| Formula | Space group | System | Functional | Remark | Result |
|---|---|---|---|---|---|
| LiAgAlBS4 | I-4 | - | r²SCAN | - | compression modulus 69 GPa |
| Pt3NiCo2 (131) surface | Cmmm, orthorhombic | - | r²SCAN | on (131), nearest to Pt | final-state energy for CH4 dissociation onto adjacent sites (r2SCAN) 0.14 eV |
| MnCd2CuS4 | I-42m, tetragonal | neutral V_Cu defect | r²SCAN | - | vacancy-induced change in total magnetic moment -1 μB |
| HfGe | Cmcm, orthorhombic | - | r2SCAN+rVV10 | - | ρ_calc 11.63 g/cc; cohesive energy Ec 6.08 eV atom⁻¹; total DOS at the Fermi energy 0.287 per eV per atom |
| GaOBr | Pca2_1, orthorhombic | N_O defect | the study of a defect (r2SCAN+rVV10, against HSE06's band edges) | - | mid-gap defect formation energy in the most favourable chemical-potential limit 1.33 eV |
| Mo2HgCaO8 | I-4, tetragonal | H_i defect | the study of a defect in HSE06 (with r2SCAN+rVV10's lattice and size correction) | - | HSE06 formation energy of H_i⁺ at the VBM (H2 gas reference) -2.06 eV |
| Al3NiSi2O10 | Pnn2, orthorhombic | - | r²SCAN | - | net spin moment 0.1 Bohr magnetons per atom |
| TiCs2O3 | Cmcm, orthorhombic | - | r2SCAN+rVV10 | - | heat of formation -2.7 eV atom⁻¹ |
| Ga3CuNi (11-20) surface | P3m1, trigonal | no spin | r²SCAN | - | vacuum work function 4.7 eV |
| Al8Ni9Si8 | F-43m, cubic | neutral V_Ni defect | r²SCAN | - | vacancy-induced change in total magnetic moment 0.00 μB |
| ordered In0.25Al0.75P | I-42m, tetragonal | Si_P defect | the study of a defect (r2SCAN, against HSE06's band edges) | - | mid-gap defect formation energy in the most favourable chemical-potential limit 1.63 eV |
| CoNi3O6 | R3, rhombohedral | - | r²SCAN | - | maximum on-site magnetic moment 1.29 μB; magnetic polarization J 0.40 T; magnitude of the spin polarization at the Fermi level 100 %; magnetic energy difference ΔE = E_other − EFM (lowest-energy other order) 25 meV per magnetic atom |
| LaTeI | Pnma, orthorhombic | Sb_Te defect | the study of a defect (r2SCAN+rVV10, against HSE06's band edges, with one trapped carrier's self-interaction removed) | - | mid-gap defect formation energy in the most favourable chemical-potential limit 1.25 eV |
| Ga2BAs3 | P4_2/mnm, tetragonal | H_i defect | the study of a defect (r2SCAN, against HSE06's band edges) | - | mid-gap defect formation energy in the most favourable chemical-potential limit 1.45 eV |
| ZrBeN2 | P3m1, trigonal | - | r2SCANh | - | calculated Eg 3.0 eV |
| ordered In0.25Ga0.5Al0.25As | I-42m, tetragonal | - | the study of doping limits (r2SCAN+rVV10, against HSE06's band edges) | - | p-type dopability limit above the valence band edge -0.51 eV; n-type doping limit below the conduction band minimum -0.44 eV |
| Pd3Se2 | R32 | neutral Se vacancy, Se-rich | r²SCAN | - | defect formation energy 2.8 eV |
| Sn4AuRh (102) surface | P4/mmm, tetragonal | - | r²SCAN | - | vacuum work function 4.3 eV |
| perovskite CrMn2SbO6 (001) surface | - | - | r2SCAN+U | - | surface energy 1.4 J m-2 |
| V2LaCa2O7 | Cmc2_1, orthorhombic | - | r²SCAN | - | net spin moment 0.0 Bohr magnetons per atom |
| La2PS | R-3m, rhombohedral | - | r²SCAN | - | compression modulus 79 GPa |
| Ta3KO8 | Cmcm, orthorhombic | - | r2SCAN+rVV10 | - | ρ_calc 6.60 g/cc; E_hull (compound itself excluded from the hull) 72 meV atom⁻¹; cohesive energy Ec 7.08 eV atom⁻¹ |
| WSi2P4 | P6_3/mmc, hexagonal | - | r2SCAN+rVV10 | - | mean atomic volume 19 A^3/atom |
| Al4ZnNb10 (221) surface | P4_2/mnm, tetragonal | - | r²SCAN | - | surface energy 2.4 J m-2 |
| BeMgSi2C3 | P6_3/mmc, hexagonal | H_i defect | the study of a defect (r2SCAN, against HSE06's band edges) | - | mid-gap defect formation energy in the most favourable chemical-potential limit 1.75 eV |
| TiHgO3 | R-3c, rhombohedral | - | HSE06 | - | calculated Eg 2.9 eV |
| orthorhombic SiS2 | - | - | r²SCAN | - | calculated Eg 3.3 eV |
| Ni2SiP | Pbca | - | r²SCAN | - | mean atomic volume 12 A^3/atom |
| ordered Sn0.5Si0.5Se2 | I-4, tetragonal | - | r²SCAN | - | ρ_calc 4.33 g/cc; E_hull (compound itself excluded from the hull) 13 meV atom⁻¹; cohesive energy Ec 3.46 eV atom⁻¹ |
| RbAu5 | P6/mmm | - | r²SCAN | - | shear modulus 27 GPa; Young's modulus 74 GPa |
| YLa4ON4 (201) surface | C2/m, monoclinic | - | PBEsol | - | vacuum work function 2.0 eV |
| Pt7IrTi8Ge8 | Imm2, orthorhombic | - | r²SCAN | - | ρ_calc 10.10 g/cc; E_hull (compound itself excluded from the hull) 152 meV atom⁻¹; cohesive energy Ec 5.61 eV atom⁻¹; total DOS at the Fermi energy 0.15 per eV per atom |